monoclinic HfO2 (P21/c), Ca on Hf's site next to Si on Hf's site, charge -2, atom: Si with 4 O at 1.62 to 1.72 Å, part of the defect by PBEsol ΔSCF on r²SCAN geometries (remark: such values missed their lab check; the frozen core may make Si's shifts 10 to 20% too large) → ΔEB(Si 2p) relative to Si_Hf (q = 0) -0.65 eV
amorphous 1:3:6 indium-gallium-zinc oxide, Zn atom (bonded to 4 O; 2.33 Å from the defect) at interstitial H (charge +1; as a hydroxyl; nearest metals Zn at 2.3 Å, Zn at 2.4 Å, Ga at 2.5 Å, Zn at 2.6 Å and Ga at 2.7 Å) by LAK on r²SCAN geometries (remark: such values missed their lab check; a learned potential made the glass) → QCC C_Q for Zn-67 17.0 MHz
ferroelectric orthorhombic (Pca2_1) Hf₀.₅Zr₀.₅O₂(111) sandwiched between short-circuited Rh(111) electrodes, 6 cation planes thick, ordered alloy, fcc Rh strained to fit the film, abrupt single-domain model, polarization counted from cubic fluorite, with 1/2 O removed and 1/2 N added for each outermost cation at its top interface, polarized toward the top interface by r²SCAN+rVV10 (remark: the same calculation in HSE06 missed its lab check) → conduction-band offset from the electrode Fermi level (P away from the interface) 1.99 eV, electron barrier Φe at the interface with positive bound polarization charge 1.71 eV, hole Schottky barrier height with polarization pointing away from the interface 2.60 eV, p-type SBH (polarization into the interface) 2.88 eV
fluorinated monoclinic HfO2(-111), with 18.3 F per nm², reaction Hf* + 4 F* + 2 Hdmae(g) → Hf vacancy + HfF2(dmae)2(g) + 2 HF(g) (dmae = 2-dimethylaminoethoxide) at a top Hf atom (originally bonded to 6 F; already out on the surface, 6.3 Å from its lattice site), in a rebuilt form of the surface, 1.31 nm² cell by HSE06-D3(BJ)//r²SCAN+rVV10 (remark: r2SCAN+rVV10 missed its lab check on which materials etch; the last uptake includes an O atom's return to its site; the surface has many rebuilt forms, and lower ones may exist; the surface is metastable, as it has a lower form) → ΔE_overall per atom removed 2.18 eV